{"formula": "O vacancy near where SiO2 meets the (1-100) face of 4H-SiC", "case": "a-SiO2 side, 4.6 Å from interface 2, site with 2 Si nearest neighbors", "xc": "TASK", "remark": "one site in one model; the same calculation in HSE06 missed its lab check", "defect level (+1/0) above EV of 4H-SiC [eV]": 1.92}